First-principles data

formula, symmetry, theory, result
Bi₂Ge₂Se₅, P3̄m1, HSE06, calculated least direct gap 0.79 eV; calculated band gap with spin-orbit coupling 0.38 eV; calculated least direct gap with spin-orbit coupling 0.38 eV
CsCl-type NdZn, -, r²SCAN, plasma frequency 4.32 eV; rms Fermi velocity 4.04 ×10⁵ m/s; resistivity times mean free path 12.9 ×10⁻¹⁶ Ω m²
Ra₂LaPtO₆, Fm3̄m, r²SCAN, mean spins with what they induce (Pt) 0.99 μB
Y₅MgAu₆, Immm, r²SCAN, elastic constant (C11) 127 GPa; elastic constant (C12) 68.3 GPa; elastic constant (C13) 67.3 GPa; elastic constant (C22) 115 GPa; elastic constant (C23) 64.4 GPa; elastic constant (C33) 120 GPa
bismuth(III) arsenate, Pmn2₁, r²SCAN, field gradient Vzz (Bi) -17.9 ×10²¹ V/m²; field gradient's asymmetry (Bi) 0.54; quadrupole coupling size (Bi) 183 MHz; highest NQR line (Bi) 29.7 MHz; field gradient Vzz (As) 5.39 ×10²¹ V/m²; field gradient's asymmetry (As) 0.61
FeMoCl6, P-31c, r2SCAN+U+rVV10, volume 24 Å³ per atom
manganese disulfide, C2/m, r2SCAN+rVV10, "electrons per atom (filled shells, Mn 3d) 5.3; band centre from the valence band top (filled shells, Mn 3d) -3.69 eV; electrons per atom (filled shells, S 3p) 4.5; band centre from the valence band top (filled shells, S 3p) -3.32 eV"
MgCo₂P, Pnma, r²SCAN, field gradient Vzz (Mg) 0.67 ×10²¹ V/m²; field gradient's asymmetry (Mg) 0.06; quadrupole coupling size (Mg) 3.25 MHz; highest NQR line (Mg) 0.973 MHz; field gradient Vzz (Co) -6.09 ×10²¹ V/m²; field gradient's asymmetry (Co) 0.46
La₂TaON₃, Immm, r²SCAN, calculated least direct gap with spin-orbit coupling 0.62 eV
Mg₂Ag₂Au₃, C2/m, r²SCAN, states at the Fermi level per eV per atom of its element (Ag 4d) 0.035; states at the Fermi level per eV per atom of its element (Au 5d) 0.051
titanium(III) metaphosphate, Cc, r2SCAN+U, calculated least direct gap 1.90 eV
Ca₂AlSn₂, C2/m, r²SCAN, unscreened plasma energy of free electrons 2.24 eV; least unscreened plasma energy over polarisations 1.95 eV; lowest plasmon 12.65 eV; sunlight absorbed by an opaque piece 49 %; daylight through a 10 nm film 22 %; width of hyperbolic range 0.00 eV